DFT results

When a recoiling Te atom in Sb2Te3 (tetradymite structure, bonded to 3 Sb, 140-atom cell at 0 K, at r2SCAN+rVV10's lattice, kicked along [-0.48 1 -0.52 -0.01], 46° from pointing at a bonded neighbour, on a line that passes 0.2 Å from the Te atom 4.3 Å ahead, one trajectory after a recoil of 14.3 eV) is calculated with r2SCAN molecular dynamics, the kinetic energy of the primary knock-on atom at 80.54 fs is 1.86 eV, the kinetic energy of the primary knock-on atom at 119.08 fs is 0.58 eV, the kinetic energy of the primary knock-on atom at 179.17 fs is 0.35 eV, the kinetic energy of the primary knock-on atom at 261.67 fs is 0.39 eV, the kinetic energy of the primary knock-on atom at 396.67 fs is 0.23 eV and the kinetic energy of the primary knock-on atom at 591.67 fs is 0.14 eV.
We ran r2SCAN molecular dynamics on a PKA on the B sublattice of BN (hexagonal BN structure, bonded to 3 N, 192-atom cell at 0 K, at r2SCAN+rVV10's lattice, kicked about 3° off [11-20], 33° from pointing at a bonded neighbour, on a line that passes 0.1 Å from the B atom 2.5 Å ahead, one trajectory after a recoil of 81 eV) and found that its kinetic energy of the primary knock-on atom at 22.48 fs is 1.58 eV, its kinetic energy of the primary knock-on atom at 34.98 fs is 1.72 eV, its kinetic energy of the primary knock-on atom at 51.52 fs is 3.02 eV, its kinetic energy of the primary knock-on atom at 76.46 fs is 0.92 eV, its kinetic energy of the primary knock-on atom at 114.05 fs is 1.05 eV and its kinetic energy of the primary knock-on atom at 170.71 fs is 0.82 eV.